First-principles data

We ran DFT-HSE06 on the neutral point defect V_S in a sheet of ruthenium monosulfide (cell size N_atoms = 36) and found that its workfunction is 5.13 eV. We ran vdW-DF-C09 on a (110) film of TiAg2Al (about 8 Å thick, with Ta for the outermost Ti) and found that its workfunction is 4.37 eV. When the (100) surface of Hf4TiN5 (I4/m) (3.5 Å film) is calculated with DFT-PBEsol, the workfunction is 2.92 eV. We ran DFT-PBEsol on the (10-10) facet of AuBi2Sb (R-3m) (5.0 Å thick film) and found that its workfunction is 3.79 eV. When the (110) facet of Nb5Se4 (I4/m) (7.0 Å thick film) is calculated with r2SCAN+SOC, the workfunction is 3.59 eV. We ran DFT-HSE06 on the (110) facet of Ca4Au5In (P4/mmm) (7.6 Å thick film) and found that its workfunction is 3.12 eV. We ran optB88-vdW on the (010) facet of HfTiSi (Pnma) (3.6 Å thick film) and found that its workfunction is 3.73 eV. We ran r2SCAN+SOC on the (11-20) facet of Zn2InSb2 (P-3m1) (4.3 Å thick film) (remark: doubtful) and found that its workfunction is 4.69 eV. When the (11-20) facet of RuRhCoAl3 (P3m1) (4.1 Å thick film) is calculated with DFT-HSE06, the workfunction is 4.77 eV. We ran DFT-r2SCAN on a (100) thin film of Pt4Ni4Ga (thickness ≈ 8 Å, indices referred to the ordered cell, Fe substituted for the outermost Ni) and found that its workfunction is 4.39 eV. We ran r2SCAN+rVV10 on the (110) facet of Pd4P (I4_1/a) (7.2 Å thick film) and found that its workfunction is 4.81 eV. We ran r2SCAN+D3(BJ) on the point defect Sn_In in a sheet of In2Po5 (1 in every 10 substituted) and found that its workfunction is 4.17 eV. When the (10-10) facet of Ag5Se (P-62m) (13.1 Å thick film) is calculated with HISS, the workfunction is 5.09 eV. We ran r2SCAN+SOC on the (010) surface of HfZr2N (Immm) (6.6 Å film) and found that its workfunction is 3.46 eV. We ran DFT-r2SCAN on the (11-20) facet of YPd2Sb (P6_3/mmc) (11.3 Å thick film) and found that its workfunction is 4.07 eV. When the (100) facet of BaPd2GaSb (P4/nmm) (6.9 Å thick film) is calculated with v2-sregTM, the workfunction is 3.48 eV.